Simulation summary

[MACE-MPA-0+D3(BJ) (machine-learned potential)] ScYAl2O6 (space group #164) (remark: without LO-TO splitting): highest-frequency Γ mode without LO–TO splitting = 806 1/cm
[PET-OMat-S (machine-learned potential)] InB5P6 (space group Cm) (remark: without LO-TO splitting): highest-frequency Γ mode without LO–TO splitting = 777 1/cm
[PET-MAD-S 1.6+D3(BJ) (machine-learned potential)] ordered CdTe0.25S0.75 (space group #215), under uniaxial strain of +2.4% in the [111] direction (remark: without LO-TO splitting): highest-frequency Γ mode without LO–TO splitting = 272 1/cm
[PBEsol] Ge3As4 (space group #220), -1.6% (001) biaxial strain (remark: without LO-TO splitting): highest-frequency Γ mode without LO–TO splitting = 264 1/cm
[PET-MAD-S 1.6 (machine-learned potential)] RuSi2 (space group #225) (remark: without LO-TO splitting): highest-frequency Γ mode without LO–TO splitting = 255 1/cm
[PBEsol] AgSn (space group #221) (remark: without LO-TO splitting): highest-frequency Γ mode without LO–TO splitting = 91 1/cm
[PET-OMAD-S (machine-learned potential)] Ag3Cu3Sn2 (space group Pm) (remark: without LO-TO splitting): highest-frequency Γ mode without LO–TO splitting = 191 1/cm
[MACE-MPA-0+D3(BJ) (machine-learned potential)] ordered Sn0.2Si0.8C (space group #156), (11-20) plane strained biaxially by +1.5%, remaining dimensions unchanged (remark: without LO-TO splitting): highest-frequency Γ mode without LO–TO splitting = 809 1/cm